Simulation summary

r²SCAN+U predicts that TiAl2MnO6 [R3] (at a temperature of 300 K) has a median free path (heat carriers) of 65 nm, a median speed (heat carriers) of 4.8 km/s and a median lifetime (heat carriers) of 11 ps.
HSE06 predicts that Ti2BaF10 [C2/c] has an electronic permittivity of 2.49, a refractive index of 1.58, a birefringence of 0.018, a reflectance below the gap of 0.050 and an electronic polarisability of 14.1 Å³ per formula unit.